DFT results

Q: What does r²SCAN give for CPbTh2 in R-3m?
A: The electronic DOS at the Fermi energy is 0.50 per eV per atom.

Q: What does r²SCAN give for C2CrTi in P63/mmc?
A: The electronic DOS at the Fermi energy is 0.082 per eV per atom.

Task: estimate the r2SCAN+U result for Na3NiOs2O9 in P-3m1.
Answer: electronic DOS at the Fermi energy 0.18 per eV per atom

Q: What does r²SCAN give for As4W5 in I4/m?
A: The electronic DOS at the Fermi energy is 0.34 per eV per atom.